Computed values

With r2SCAN, we obtain for an In atom (bonded to 5 O at 2.12 to 2.20 Å) in a-InGaZnO₄ (non-defective cell, melt-quench realization 3) (remark: such values missed their lab check, which had only other elements; a learned potential made the glass) a ¹¹⁵In NMR quadrupolar coupling parameter C_Q of 219 MHz and a η (EFG) of 0.32.
Calculations on an In atom (bonded to 5 O; to 6 O without the defect; 2.79 Å from the defect) at interstitial H (charge +1; as a hydroxyl; nearest metals Ga at 2.4 Å, In at 2.7 Å, Ga at 2.8 Å, In at 2.8 Å and In at 2.8 Å) in amorphous 4:2:3 indium-gallium-zinc oxide with HSE06 on r2SCAN geometries (remark: such values missed their lab check, which had only other elements; a learned potential made the glass) yield a ¹¹⁵In NMR quadrupolar coupling parameter C_Q of -326 MHz.
With LAK on r2SCAN geometries, we obtain for an In atom (bonded to 5 O; 3.68 Å from the defect) at an O vacancy (charge 0; the missing O was bonded to 3 In and 1 Zn; nearest metals In at 1.7 Å, In at 1.9 Å, Zn at 2.2 Å, In at 2.7 Å and In at 3.5 Å) in amorphous In-Ga-Zn oxide (In:Ga:Zn = 5:1:3) (remark: such values missed their lab check, which had only other elements; a learned potential made the glass) a ¹¹⁵In NMR quadrupolar coupling parameter C_Q of -167 MHz.
With HSE06 on r2SCAN geometries, we obtain for an In atom (bonded to 5 O; 2.72 Å from the defect) at interstitial H (charge +1; as a hydroxyl; nearest metals In at 2.6 Å, In at 2.6 Å, In at 2.7 Å, Ga at 2.8 Å and Ga at 2.9 Å) in amorphous 3:1:2 indium-gallium-zinc oxide (remark: such values missed their lab check, which had only other elements; a learned potential made the glass) a ¹¹⁵In NMR quadrupolar coupling parameter C_Q of 227 MHz.
With r2SCAN, we obtain for an In atom (bonded to 5 O and 1 H; to 6 O without the defect; 2.18 Å from the defect) at interstitial H (charge -1; as H on metal; nearest metals In at 1.8 Å, In at 2.0 Å, In at 2.2 Å, In at 3.0 Å and In at 3.4 Å) in a-In₂O₃ (remark: such values missed their lab check, which had only other elements; a learned potential made the glass; usually not the lowest form at this charge; includes a lasting rearrangement of the glass) a ¹¹⁵In NMR quadrupolar coupling parameter C_Q of 226 MHz and a η (EFG) of 0.61.
With LAK on r2SCAN geometries, we obtain for an In atom (bonded to 5 O and 1 H; to 6 O without the defect; 2.29 Å from the defect) at an O vacancy holding one H (charge +1; as H on metal; the missing O was bonded to 3 In and 1 Zn; nearest metals In at 1.9 Å, In at 2.2 Å, In at 2.3 Å, Ga at 3.5 Å and Zn at 3.5 Å) in amorphous 2:1:1 indium-gallium-zinc oxide (remark: such values missed their lab check, which had only other elements; a learned potential made the glass; includes a lasting rearrangement of the glass) a ¹¹⁵In NMR quadrupolar coupling parameter C_Q of 278 MHz.
With LAK on r2SCAN geometries, we obtain for an In atom (bonded to 5 O; to 6 O without the defect; 2.52 Å from the defect) at an O vacancy (charge +2; the missing O was bonded to 2 In and 2 Zn; nearest metals Zn at 2.1 Å, In at 2.3 Å, In at 2.5 Å, Zn at 3.0 Å and Zn at 3.1 Å) in amorphous In-Zn-O with In:Zn = 1:1 (remark: such values missed their lab check, which had only other elements; a learned potential made the glass) a ¹¹⁵In NMR quadrupolar coupling parameter C_Q of 247 MHz.